DFT results

Crystal, Space group, System, Functional, Remark, Energy of substitution [eV]
Ca3Zn8In3, C2/m, "Cd substituting for In (8-fold site), 1 in 6", DFT-r2SCAN, -, 0.16
MoAl5, R-3c, "zirconium incorporated on the molybdenum sublattice, 1/8 substitution", DFT-PBEsol, -, -0.03
ordered CdS0.4Se0.4Te0.2, Cm, "iodine incorporated on the tellurium sublattice, 1/4 substitution", DFT-r2SCAN, doubtful, 0.64
tetragonal BaMoO4, -, "tungsten incorporated on the molybdenum sublattice, 1/4 substitution", DFT-HSE06, doubtful, -0.66
Ba2Nb5O9, P4/mmm, "tantalum incorporated on the niobium sublattice (5-fold site), 1/10 substitution", DFT (LDA), doubtful: it includes the strain energy of another functional's geometry, -0.08
CuAl2-type AgIn2, -, "lithium incorporated on the indium sublattice, 1/16 substitution", DFT-r2SCAN, -, -0.44
spinel ZnGa2O4, Fd-3m, "Co substituting for Ga, 1 in 8", r2SCAN+rVV10, -, 1.89
Sr5Ge3, I4/mcm, "antimony incorporated on the germanium sublattice (9-fold site), 1/12 substitution", DFT-r2SCAN, -, -1.01
In3P2O8, I-43d, "silicon incorporated on the phosphorus sublattice, 1/8 substitution", DFT-HSE06, doubtful: it includes the strain energy of another functional's geometry, 1.16
KLaO2, P63/mmc, "gold incorporated on the potassium sublattice, 1/8 substitution", MACE-MPA-0+D3(BJ) (machine-learned potential), -, 3.10
ZrTiCu, P4/nmm, "vanadium incorporated on the titanium sublattice, 1/8 substitution", DFT-r2SCAN, -, 0.57
MgZn2O3, Pm, "mercury incorporated on the zinc sublattice (site 4 of 4), 1/16 substitution", DFT-r2SCAN, -, 3.05
ScTlTe2, R-3m, "antimony incorporated on the tellurium sublattice, 1/14 substitution", DFT-r2SCAN, -, 1.52
Ba6O5F, C2/m, "phosphorus incorporated on the oxygen sublattice (site 2 of 3), 1/15 substitution", DFT-PBEsol, -, 3.89
In5AlP3As3, P1, "Sb substituting for P (site 3 of 3), 1 in 6", PET-MAD-S 1.6 (machine-learned potential), -, 0.77
As2S5, C2/c, "selenium incorporated on the sulfur sublattice (site 2 of 3), 1/20 substitution", DFT (LDA), doubtful: it includes the strain energy of another functional's geometry, 0.20
Sr2ZnTeO6, C2/m, "fluorine incorporated on the oxygen sublattice (5-fold site), 1/24 substitution", DFT-r2SCAN, -, -0.08
fluorite-type CoSi2, -, "titanium incorporated on the silicon sublattice, 1/16 substitution", PET-OMAD-S (machine-learned potential), -, 0.04
Hf2ZrNi2Si3, C2/m, "palladium incorporated on the nickel sublattice (site 1 of 2), 1/12 substitution", vdW-DF2, doubtful: it includes the strain energy of another functional's geometry, 0.26
SrAgCuSi2, I-4m2, "platinum incorporated on the silver sublattice, 1/5 substitution", DFT-r2SCAN, -, -1.82
diamond cubic Si, Fd-3m, "Br substituting for Si, 1 in 54", AM05, doubtful: it includes the strain energy of another functional's geometry, 2.37
La7RuPt4, Cm, "gold incorporated on the platinum sublattice (site 4 of 4), 1/12 substitution", DFT-PBEsol, -, 0.81
monoclinic ZnAs2, -, "platinum incorporated on the zinc sublattice (site 2 of 2), 1/8 substitution", DFT-PBEsol, -, 0.57
Cu4BiP10, R3m, "germanium incorporated on the bismuth sublattice, 1/4 substitution", SOGGA, doubtful: it includes the strain energy of another functional's geometry, -0.47